We ran r2SCAN+rVV10 on trigonal KLiIrBr6 (space group P-31c) and found that its nearest neighbours (Ir–Br) is 2.48 Å, its nearest neighbours (Li–Br) is 2.66 Å and its nearest neighbours (K–Br) is 3.20 Å.